Compound & Space group & Functional & Result \\
\hline
langasite-type Sr3Al3TaSi2O14 & - & HSE06 & theoretical band gap 6.41 eV \\
Ca3Pd3In & Cmcm, No. 63 & r2SCAN & interband ε2 (0.5 eV) 87; interband ε2 (0.75 eV) 59; interband ε2 (1 eV) 34; interband ε2 (1.25 eV) 19; interband ε2 (1.5 eV) 13; interband ε2 (2 eV) 6.8 \\
Ca2SiO4 & P21/c & HSE06 & theoretical band gap 6.51 eV \\
Ti4FeRh5 & P4/mmm, No. 123 & r2SCAN & field gradient Vzz (Fe) -6.04 ×10²¹ V/m²; field gradient's asymmetry (Fe) 0.00 \\